{"formula": "Mo2NbTa6", "sg": "C2/m", "xc": "r2SCAN meta-GGA", "Ta 5d projected DOS at the Fermi level (states/eV per Ta atom)": 0.92, "Nb 4d projected DOS at the Fermi level (states/eV per Nb atom)": 0.82, "Mo 4d projected DOS at the Fermi level (states/eV per Mo atom)": 0.54}
{"formula": "Hf5SeSn3", "sg": "P63/mcm", "xc": "r2SCAN meta-GGA", "Hf 5d projected DOS at the Fermi level (states/eV per Hf atom)": 0.50, "Sn 5s projected DOS at the Fermi level (states/eV per Sn atom)": 0.004, "Sn 5p projected DOS at the Fermi level (states/eV per Sn atom)": 0.055, "Se 4p projected DOS at the Fermi level (states/eV per Se atom)": 0.039}
{"formula": "MoIr2", "sg": "Cmcm", "xc": "r2SCAN meta-GGA", "Mo 4d projected DOS at the Fermi level (states/eV per Mo atom)": 0.50, "Ir 5d projected DOS at the Fermi level (states/eV per Ir atom)": 0.65}
{"formula": "Cu3Mn3Se8", "sg": "R-3m", "xc": "r2SCAN meta-GGA", "Cu 3d projected DOS at the Fermi level (states/eV per Cu atom)": 0.48, "Mn 3d projected DOS at the Fermi level (states/eV per Mn atom)": 0.37, "Se 4p projected DOS at the Fermi level (states/eV per Se atom)": 0.65}
{"formula": "LaPt4Sn12", "sg": "Im-3", "xc": "r2SCAN meta-GGA", "La 5d projected DOS at the Fermi level (states/eV per La atom)": 0.53, "La 4f projected DOS at the Fermi level (states/eV per La atom)": 0.26, "Pt 5d projected DOS at the Fermi level (states/eV per Pt atom)": 0.13, "Sn 5s projected DOS at the Fermi level (states/eV per Sn atom)": 0.050, "Sn 5p projected DOS at the Fermi level (states/eV per Sn atom)": 0.52}
{"formula": "Au4CaSrZn2", "sg": "R-3m", "xc": "r2SCAN meta-GGA", "Sr 4d projected DOS at the Fermi level (states/eV per Sr atom)": 0.47, "Ca 3d projected DOS at the Fermi level (states/eV per Ca atom)": 0.31, "Au 5d projected DOS at the Fermi level (states/eV per Au atom)": 0.050, "Zn 3d projected DOS at the Fermi level (states/eV per Zn atom)": 0.005}
{"formula": "FeNiScSi2", "sg": "I-4m2", "xc": "r2SCAN meta-GGA", "Sc 3d projected DOS at the Fermi level (states/eV per Sc atom)": 0.67, "Fe 3d projected DOS at the Fermi level (states/eV per Fe atom)": 1.08, "Ni 3d projected DOS at the Fermi level (states/eV per Ni atom)": 0.48, "Si 3p projected DOS at the Fermi level (states/eV per Si atom)": 0.21}
{"formula": "CaGa6", "sg": "P4/mmm", "xc": "r2SCAN meta-GGA", "Ca 3d projected DOS at the Fermi level (states/eV per Ca atom)": 0.44, "Ga 4s projected DOS at the Fermi level (states/eV per Ga atom)": 0.036, "Ga 4p projected DOS at the Fermi level (states/eV per Ga atom)": 0.20}